Crystal & Symmetry & Functional & Compression modulus [GPa] & experiment \\
\hline
Be2C & Fm-3m & B3LYP & 208 & - \\
Mg7Si4O16H2 & C2 & MS2 & 147 & Mg1.75SiH0.5O4 (alloy, hydrous wadsleyite, Imma): bulk modulus 153 GPa (single crystal, isothermal, K' fixed at 4, high-pressure X-ray diffraction) \\